Computed values

At the harmonic transition-state theory on rev-vdW-DF2 level, the formation of C* and OH* from CH* and O* on the Mo(110) facet (remark: this method missed its lab check on barriers) shows a log10 of the forward rate constant in s⁻¹ (200 °C, per site at unit coverages) of -7.7, a log10 of the forward rate constant in s⁻¹ (300 °C, per site at unit coverages) of -4.0, a log10 of the forward rate constant in s⁻¹ (400 °C, per site at unit coverages) of -1.5 and a log10 of the backward rate constant in s⁻¹ (300 °C, per site at unit coverages) of 5.9.
At the harmonic transition-state theory on RPBE//rev-vdW-DF2 level, CH2C(a) → CHC(a) + H(a) on the Ru(10-15) facet shows a log10 of the forward rate constant in s⁻¹ (200 °C) of 10.7, a log10 of the forward rate constant in s⁻¹ (300 °C) of 11.1, a log10 of the forward rate constant in s⁻¹ (400 °C) of 11.4 and a log10 of the backward rate constant in s⁻¹ (300 °C, per site at unit coverages) of 5.9.